Calculated properties

With transition-state theory on rev-vdW-DF2//r2SCAN+rVV10, we obtain for the reaction Cl* + H* → HCl(g) (recombinative desorption) at two top atoms that surface each other across a trough (Si-Cl and Si-H) on otherwise H-covered Si(110) (1.25 nm² cell) (remark: r2SCAN+rVV10 missed its lab check on barriers; the products lie above the transition state) a lg(k/s⁻¹) at 400 °C of -6.0, a lg(k/s⁻¹) at 600 °C of -1.4, a lg(k/s⁻¹) at 800 °C of 1.5 and a lg(k/s⁻¹) at 1000 °C of 3.5. Calculations on one impact of a neutral 4 eV Xe atom on bare Pt(111) (incident at 45° from the normal, on a line that passes 1.63 Å from Pt at the top and 1.95 Å from Pt at the top, slab at 0 K) with r2SCAN molecular dynamics (remark: not checked against measurements; one trajectory, not a mean) yield a final count N_broken of broken slab bonds of 0.00. With HSE06 (partly with r2SCAN force constants) + T-matrix and Boltzmann transport, we obtain for Zr incorporated on the In sublattice in ZnInGaO4 (space group R3m) (ordered structure, charge state +1, phonon-carrier scattering neglected, defect concentration 1×10²⁰ cm⁻³, directionally averaged) (remark: the same calculation in r2SCAN missed its lab check on dopants that give free carriers; the defect's scattering is probably a little low; the change in the bonds probably reaches beyond the atoms calculated; the real, disordered material conducts heat much less well) a κL (300 K, defect IFC perturbation only) of 23.6 W/(m·K). Calculations on the reaction N-H* + Ru(EtCp)(dmpd) → N-Ru(EtCp)* + Hdmpd (Ru(EtCp)(dmpd) = (2,4-dimethylpentadienyl)(ethylcyclopentadienyl)ruthenium) on amorphous Si3N4 with 4.3 NH2 and 4.3 NH per nm² (1.16 nm² cell, gas at 10 Pa) with transition-state theory on rev-vdW-DF2//r2SCAN+rVV10 (remark: not checked against measurements; its edge-sharing tetrahedra may be unusually reactive; one patch of a glass that a learned potential made; the slab has a lower form) yield an Ea,des of the gaseous product at 250 °C (Arrhenius) of 1.63 eV and a log10[k_des(product) (s⁻¹)] at 250 °C of 4.4. Calculations on the gas-phase reaction GeH3(NEtMe) → GeH2 + HNEtMe with transition-state theory on ωB97M(2)//PBE0-D3(BJ) (remark: not checked against measurements) yield a log10 k_uni (s⁻¹) in the high-pressure limit at 200 °C of -11.1, a log10 k_uni (s⁻¹) in the high-pressure limit at 300 °C of -6.9 and a log10 k_uni (s⁻¹) in the high-pressure limit at 400 °C of -3.8. With ωB97M-V/SMD//B3LYP-D4, we obtain for the aqueous cleavage of the Si-O bond of Si(OSiH3)2(CH3)-OSiH3 (a cluster model of a low-k organosilicate) by H2F3⁻ (3 further explicit waters, etchant at 1 mol/L, associative path) (remark: this method missed its lab check; in ωB97M-V/SMD it lies below a neighboring minimum, so is no barrier from that side) a Gibbs free energy ΔG at 25 °C of the second transition state, involving cleavage of the Si–O bond and 2 hydrogen transfers, referenced to infinitely separated reactants of 60.0 kJ mol⁻¹. Calculations on HfCl4 adsorbed on bare amorphous Al2O3 (coverage 0.90 per nm², reacted: split into HfCl3 (on Al and O) and Cl (on Al), 1 Hf-Cl bond opened) with ωB97M-V//r2SCAN+rVV10 (remark: not checked against measurements; one small patch, and a learned potential made the glass; other products may be lower) yield a reaction energy for chemisorption from the gas, with reaction at the surface (negative = exothermic) of -3.32 eV. With optB88-vdW//r2SCAN+rVV10, we obtain for tricarbonyl(trimethylenemethane)ruthenium adsorbed on a full inhibitor layer of trimethoxy(propyl)silane (bound by Si(nPr)(OMe)3 + H* → SiC5H13O2* + CH4O; 2.8 per nm²) on amorphous SiO2 film surface with an areal OH density of 4.1/nm² (1.45 nm² of surface per supercell) (remark: not checked against measurements; one patch of a glass that a learned potential made; the slab has a lower form) an adsorption energy for molecular (undissociated) adsorption, negative if favorable of -0.62 eV. Calculations on the reactant complex of the gas-phase protolysis Rh(acac)(cod) + CH3OH → Rh(CH3O)(cod) + Hacac (singlet; Hacac: acetylacetone (enol), acac: acetylacetonate, cod: 1,5-cyclooctadiene) with r2SCAN-D4//ωB97X-D3(BJ) (remark: not checked against measurements) yield an enthalpy relative to the separated reactants at 298 K of -27.9 kJ mol⁻¹. Calculations on the third transition state in the aqueous cleavage of the Si-N bond of Si(NHSiH3)(OH)2-NHSiH3 (a cluster model of silicon nitride) by F⁻ (3 further explicit waters, etchant at 1 mol/L, associative path; at this point: Si-N breaks and H transfer) with B3LYP-D4/C-PCM yield a Si–N distance to the leaving group of 2.122 Å and an absolute value of the imaginary frequency of 805 cm^-1. With unimolecular rate theory on PBE0-D3(BJ), we obtain for gaseous TaCl3 (10 Pa diluted in 100 Pa N2) (remark: the same calculation in ωB97M-V missed its lab check on main-group rates; the fastest channel needs a change of spin, so may be far slower; a ground state's spin is unsure) a common logarithm of the upper bound to the total one-step unimolecular thermal decomposition rate in s⁻¹ at 100 °C of -48.6, a common logarithm of the upper bound to the total one-step unimolecular thermal decomposition rate in s⁻¹ at 200 °C of -35.6, a common logarithm of the upper bound to the total one-step unimolecular thermal decomposition rate in s⁻¹ at 300 °C of -27.2 and a common logarithm of the upper bound to the total one-step unimolecular thermal decomposition rate in s⁻¹ at 400 °C of -21.3. With vdW-DF2, we obtain for HNMe2 adsorbed on Ru(0001), with a quarter layer of O in hcp hollows (2×2) (not dissociated, surface concentration 0.99E14 cm-2) a minimum N-Ru distance between adsorbate N and surface Ru of 2.43 Å. With ωB97M-V//ωB97X-D3(BJ), we obtain for gaseous NbCl4(AsH3) (name: (arsine)tetrachloroniobium) (remark: not checked against measurements) an electron affinity E(optimized neutral) − E(optimized anion) of 2.67 eV. Calculations on gaseous TiBr3 (name: titanium tribromide) with PBE0-D3(BJ)//ωB97X-D3(BJ) (remark: not checked against measurements) yield an AIE of 8.69 eV, an E(neutral) − E(anion) with both at the neutral equilibrium geometry of 1.87 eV, an electron affinity E(optimized neutral) − E(optimized anion) of 2.25 eV and an anion VDE of 2.68 eV. With binary-encounter-Bethe (BEB) theory on Hartree-Fock orbitals with an ωB97M-V threshold, we obtain for gaseous CN (name: cyano radical) (remark: not checked against measurements) a 15 eV total electron ionisation (EI) cross-section of 0.0664 Å², a 20 eV total electron ionisation (EI) cross-section of 0.688 Å², a 30 eV total electron ionisation (EI) cross-section of 1.72 Å², a 50 eV total electron ionisation (EI) cross-section of 2.66 Å², a 70 eV total electron ionisation (EI) cross-section of 2.95 Å² and a 100 eV total electron ionisation (EI) cross-section of 2.98 Å². Calculations on BaPtSi3 (space group I4mm) (relaxed using the r2SCAN functional) with LAK yield a vF (Fermi-surface average) of 7.39 ×10⁵ m/s.